Calculated properties

compound & case & theory & remark & vacuum-level difference ΔE_vac between the two sides (absolute value) [eV] \\
\hline
a free-standing (112) film of 8 cation layers cut from tetragonal (P42/nmc) Hf0.5Zr0.5O2 & indexed on a 3.6 × 3.6 × 5.2 Å cell, Hf and Zr in alternate planes, with 3 × (O added as a peroxide) on each face per 37 Å² cell & PBEsol on r2SCAN+rVV10 geometries & not checked against measurements & 0.16 \\